{"formula": "the gas-phase reaction AlH2(iPr-amd) → AlH(CH3CH(CH3)NC(CH2)NCH(CH3)CH3) + H2", "case": "iPr-amd: N,N'-diisopropylacetamidinate", "xc": "transition-state theory on CCSD(T)//PBE0-D3(BJ) with Lindemann falloff", "remark": "the same calculation in ωB97M-V missed its lab check on main-group rates", "log10 of the rate constant in s⁻¹ (300 °C, in 100 Pa of N2)": -8.2}
{"formula": "hydrolytic Si–O cleavage facilitated by aqueous ethylenediamine in a Si(OSiH3)(OH)2-OSiH3 cluster representing SiO2", "case": "3 extra explicit H2O, [etchant] = 1 M, associative pathway", "xc": "ωB97M-V/SMD//B3LYP-D4", "remark": "this method missed its lab check", "Gibbs energy of the reactant complex relative to the separated reactants (25 °C) [kJ/mol]": -0.9, "Gibbs energy of the first transition state relative to the separated reactants (Si-O forms and 2 H transfers, 25 °C) [kJ/mol]": 46.3, "Gibbs energy of the intermediate relative to the separated reactants (adduct, 25 °C) [kJ/mol]": 22.4, "Gibbs energy of the second transition state relative to the separated reactants (Si-O breaks, 25 °C) [kJ/mol]": 52.1, "Gibbs energy of the product complex relative to the separated reactants (25 °C) [kJ/mol]": 9.2}
{"formula": "tetragonal rutile SnO2", "case": "N_O–Va_O pair, energetically preferred configuration in each charge state", "xc": "DD-r2SCAN", "remark": "not checked against measurements", "relaxation volume (charge +1, Fermi level at the valence band top) [Å³]": 2.9, "relaxation volume (charge +1, Fermi level at the conduction band bottom) [Å³]": 11.5, "slope of the formation energy with tensile biaxial strain in the (001) plane (charge +1, Fermi level at the valence band top) [meV/%]": -17, "slope of the formation energy with tensile strain under uniaxial stress along [100] (charge +1, Fermi level at the valence band top) [meV/%]": -3}
{"formula": "Cl⁻ coordination to aqueous [SbCl5(H2O)] forming [SbCl6]⁻ with loss of H2O", "xc": "DLPNO-CCSD(T)/CBS//B3LYP-D4 plus ωB97M-V/SMD solvation with no outer waters", "remark": "the same calculation in ωB97M-V/SMD missed its lab check; the method's mean absolute error on like measurements is 9.5 log units", "log10 of the binding constant at 25 °C": 15.9}
{"formula": "Cu3SbSe4", "sg": "I-42m", "case": "r2SCAN structure", "xc": "HSE06 + Boltzmann transport with a constant mean free path", "remark": "the same calculation in r2SCAN missed its lab check; its Fermi surface is small, so slight doping could change this greatly", "apparent carrier density from the size of the mean Hall coefficient at 295 K [×10²² cm⁻³]": 0.124, "Hall mobility at 295 K per nm of mean free path [cm²/(V s)]": 1.10}
{"formula": "α-quartz SiO2", "sg": "P3221, no. 154", "case": "Al_Si–C_Si pair, charge +1, spin 1, about C1 symmetry, nucleus: Si with 4 O at 1.59 to 1.68 Å, 4.41 Å from the atom with the most spin", "xc": "r2SCAN on HSE06 geometries", "remark": "the isotropic part lacks core polarization", "isotropic ²⁹Si hyperfine coupling a [MHz]": 12.5, "axial ²⁹Si hyperfine coupling b (A∥ = a + 2b) [MHz]": 0.26}
{"formula": "bare Si(100), with buckled dimers (p(2×2))", "case": "Si atom (in Cl2HSi; bonded to H and 2 Cl, and to Si of the surface) of reacted SiHCl3 (split into Cl2HSi (on Si) and Cl (on Si)), coverage 0.85 per nm²", "xc": "HSE06 ΔSCF on r2SCAN+rVV10 geometries", "remark": "its lab check passed, but had no case like this; other products may be lower", "core-level Si 2p3/2 binding energy (from the vacuum level of the adsorbate-free surface, calibrated to one measured line) [eV]": 106.82, "core-level Si 2p3/2 binding-energy shift (relative to the substrate's own line) [eV]": 2.52}
{"formula": "the reaction CH3NHCH2CH2* → CH3NHCH2CH* + H* on Ni/Si-terminated NiSi(111)", "xc": "rev-vdW-DF2", "remark": "not checked against measurements", "reaction energy (each species adsorbed separately) [eV]": -0.22}
{"formula": "SiHBr3* on TiSi2(131) (C54 phase, Si/Ti termination, cell with a < b < c)", "xc": "r2SCAN+rVV10//rev-vdW-DF2", "remark": "the same calculation in rev-vdW-DF2 missed its lab check on binding energies; some starts fell apart, so it may be short-lived", "harmonic free energy of adsorption at 10 Pa (200 °C) [eV]": 0.04, "harmonic free energy of adsorption at 10 Pa (300 °C) [eV]": 0.29, "harmonic free energy of adsorption at 10 Pa (400 °C) [eV]": 0.54}
{"formula": "bare Pt(111) surface", "case": "tricarbonyl(trimethylenemethane)ruthenium adsorbed on a full inhibitor layer of acetylacetone (enol) (bound by Hacac → C5H7O2* + ½ H2; 2.4 per nm²), 1.67 nm² periodic slab model", "xc": "transition-state theory on r2SCAN+rVV10", "remark": "not checked against measurements; with estimated vibrations", "Arrhenius activation energy of molecular desorption (250 °C) [eV]": 0.57, "log10 of the prefactor of molecular desorption in s⁻¹ (250 °C)": 17.6, "log10 of the rate constant of molecular desorption in s⁻¹ (150 °C)": 10.7, "log10 of the rate constant of molecular desorption in s⁻¹ (250 °C)": 12.1, "log10 of the rate constant of molecular desorption in s⁻¹ (350 °C)": 12.9}
{"formula": "CdZrO3 in its perovskite form", "case": "space group R3c, zero stress, pseudocubic axes with a ≤ b ≤ c", "xc": "LDA", "remark": "not checked against measurements", "mean bond angle at the anions that join octahedra [degrees]": 143.4, "largest deviation of a cell angle from 90° [degrees]": 2.6}
{"formula": "Nb–O bond cleavage in NbO(OH)2-ONbO(OH)2 (a cluster model of Nb2O5) by OH⁻ in aqueous solution", "case": "3 extra explicit H2O, [etchant] = 1 M, hydrolysis pathway", "xc": "r2SCAN-D4/SMD//B3LYP-D4", "remark": "this method missed its lab check; the metal has fewer neighbors than in many solids, so may react far more easily than its film; the metal may hold too few waters; ωB97M-V's barriers on metals are below measured ones; forms with a further bridge, which can be much lower, were left out", "Gibbs energy barrier at 25 °C (largest rise from the reactants or any minimum reached first) [kJ/mol]": 51.5, "log10 of the Eyring rate per bond in s⁻¹ (25 °C, 1 mol/L of etchant)": 3.8}
{"formula": "ionizing electron–Pd(O2CH) collision yielding neutral Pd, a rearranged O2CH cation and 2 free electrons in the gas phase", "xc": "r2SCAN-D4//ωB97X-D3(BJ)", "remark": "not checked against measurements", "thermochemical threshold energy at 0 K [eV]": 10.94}
{"formula": "bare Mo(110)", "case": "reaction Mo(NtBu)2(NMe2)2 → Mo(NtBu)(NMe2)2* + NtBu* (Mo(NtBu)2(NMe2)2 = bis(tert-butylimido)bis(dimethylamido)molybdenum) at a full inhibitor layer of acetic acid (bound by AcOH → C2H3O* + O* + ½ H2; 3.9 per nm²), less one molecule per cell,, 1.54 nm² cell, gas at 10 Pa", "xc": "transition-state theory on rev-vdW-DF2//r2SCAN+rVV10", "remark": "not checked against measurements; from a constrained structure, not a true saddle; the inhibitors move aside, over an unknown barrier; with estimated vibrations", "Arrhenius activation energy of the reaction from the adsorbed state (250 °C) [eV]": 1.74, "log10 of the rate constant of the reaction from the adsorbed state in s⁻¹ (250 °C)": -7.3, "log10 of the reverse rate constant in s⁻¹ (250 °C)": -4.4, "log10 of the reaction probability per collision (250 °C)": -17.9}
{"formula": "gaseous Nb(NEt2)2", "case": "name: bis(diethylamido)niobium", "xc": "r2SCAN-D4//ωB97X-D3(BJ)", "remark": "the doublet is spin-contaminated, so the true gap may differ much", "electronic energy of the doublet relative to the quartet [eV]": 0.45}
{"formula": "4H-SiC", "case": "Fe_Si defect, 4H polytype, charge -2, spin 2, on the hexagonal site of Si, about Cs symmetry, nucleus: Si with 4 C at 1.82 to 1.91 Å, 3.07 Å from the atom with the most spin, mean of 2 alike, the lower in isotropic coupling's size of 2 such", "xc": "PBEsol on HSE06 geometries", "remark": "sensitive to the k-mesh", "net spin on the atom (in its Voronoi cell) [electrons]": 0.021}